Computed values

| Crystal | Symmetry | Method | Result |
|---|---|---|---|
| orthorhombic RbHg2F5 | Cmcm, orthorhombic | DFT-HSE06 | calculated band gap 3.07 eV |
| tetragonal YMnCuSi2 | I-4m2, tetragonal | DFT-r2SCAN | formation energy -0.61 eV/atom |